Simulation summary

orthorhombic La3Ni4Si4 [Immm, orthorhombic], compare: mixture by RPBE => V_RPBE 19.07 Å^3/atom, RPBE formation energy -0.737 eV atom⁻¹
Sc2ZnN [Cmcm], compare: mixture by RPBE => V_RPBE 15.75 Å^3/atom, RPBE formation energy -1.008 eV atom⁻¹